Simulation summary

CdTe, vacancy–H defect pair (V_Te–H_i), C2v-symmetric defect, net charge +1 by HSE06 at r²SCAN's lattice => average H–Cd bond length (2 bonds of the defect H, 64-site supercell, single k-point) 1.953 angstrom